DFT results

dolomite-type MgSn(BO3)2 by r2SCAN+U -> energy of formation -2.60 eV/atom
GdIrCu in Pnma by DFT (r2SCAN) -> energy of formation -0.47 eV/atom
YCu6O8I in Fm-3m by DFT (r2SCAN) -> energy of formation -1.22 eV/atom
La3ZrIn12 in P4/mmm by DFT (r2SCAN) -> energy of formation -0.52 eV/atom